First-principles data

splitting of RuH(PF$_2$)$_2$* into co-products RuH(PF$_2$)* and PF$_2$* on the (0001) face of ruthenium | rev-vdW-DF2 (remark: this method missed its lab check; an earlier saddle may be higher) | E$_a$ from the adsorbed reactant 0.47 eV